Computed values

At the r2SCAN+rVV10 level, In₂Te₂S (Imm2, orthorhombic) (at 600 K) shows a cubic force at classical thermal amplitudes (% of harmonic) of 28, a four-phonon share of heat-carrying phonon scattering in per cent of 32 and a coherences' conductivity κC as a percentage of total lattice thermal conductivity of 6. At the r2SCAN + spin-orbit coupling level, p-type carriers in KGaH₂ (Cmcm, orthorhombic) shows a Seebeck coefficient (1e+18 cm⁻³ doping, 300 K) of 636 μV K⁻¹, a Seebeck coefficient (1e+19 cm⁻³ doping, 300 K) of 437 μV K⁻¹, a Seebeck coefficient (1e+20 cm⁻³ doping, 300 K) of 239 μV K⁻¹ and a Seebeck coefficient (1e+21 cm⁻³ doping, 300 K) of 38 μV K⁻¹. According to r2SCAN + spin-orbit coupling, p-type carriers in Ba₄BiPO (I4mm, tetragonal) (remark: The undoped crystal's own electrons and holes change the coefficient by 10 μV/K or more up to 10¹⁸ per cm³ at 600 K and up to 10¹⁹ at 900 K, and the second set's often at heavier doping and lower temperature too. Those values hang on the gap, and on giving electrons and holes the same relaxation time. r2SCAN usually makes a gap too narrow. HSE06 gives these bands a gap of 0.69 eV) has a Seebeck coefficient (1e+18 cm⁻³ doping, 300 K) of 366 μV K⁻¹, a Seebeck coefficient (1e+19 cm⁻³ doping, 300 K) of 183 μV K⁻¹, a Seebeck coefficient (1e+20 cm⁻³ doping, 300 K) of 65 μV K⁻¹ and a Seebeck coefficient (1e+21 cm⁻³ doping, 300 K) of 15 μV K⁻¹. At the r2SCAN+rVV10 level, suredaite (PbSnS₃) (at 300 K) shows a κph ∥ a of 0.95 W/(m·K), a b-axis lattice thermal conductivity of 3.3 W/(m·K) and a LTC along the c-axis of 0.97 W/(m·K). According to r2SCAN + spin-orbit coupling, electrons as charge carriers in Y(NH₃)(BH₄)₃ (Cmc2₁, orthorhombic) has a Seebeck coefficient (1e+18 cm⁻³ doping, 900 K) of -676 μV K⁻¹, a Seebeck coefficient (1e+19 cm⁻³ doping, 900 K) of -477 μV K⁻¹, a Seebeck coefficient (1e+20 cm⁻³ doping, 900 K) of -279 μV K⁻¹ and a Seebeck coefficient (1e+21 cm⁻³ doping, 900 K) of -90 μV K⁻¹. According to r2SCAN, La₃CuSiS₇ (P6₃, hexagonal) (remark: signs depend on the cell's orientation) has a piezoelectric charge constant (d14) of 1.4 pC/N, a piezoelectric charge constant (d15) of 5.8 pC/N, a piezoelectric charge constant (d31) of 5.3 pC/N and a piezoelectric charge constant (d33) of -9.2 pC/N. At the r2SCAN + spin-orbit coupling level, holes in AuO (C2/c) (remark: The undoped crystal's own electrons and holes change the coefficient by 10 μV/K or more up to 10²⁰ per cm³ at 300 K, up to 10²¹ at 600 K and up to 10²¹ at 900 K, and the second set's often at heavier doping and lower temperature too. Those values, of which some even have their sign reversed, hang on the overlap, and on giving electrons and holes the same relaxation time. r2SCAN can close a real gap. HSE06 gives these bands a gap of 0.08 eV) shows a maximum S²σ/τ at room temperature of 4.8 ×10¹⁰ W/(m K² s), a maximum S²σ/τ at 600 K of 9.2 ×10¹⁰ W/(m K² s) and a maximum S²σ/τ at 900 K of 9.6 ×10¹⁰ W/(m K² s). At the r2SCAN+rVV10 level, Cu₂MnSnTe₄ (I-42m, tetragonal) (at 300 K) shows a cubic force at classical thermal amplitudes (% of harmonic) of 22, a four-phonon share of heat-carrying phonon scattering in per cent of 19 and a coherences' conductivity κC as a percentage of total lattice thermal conductivity of 1.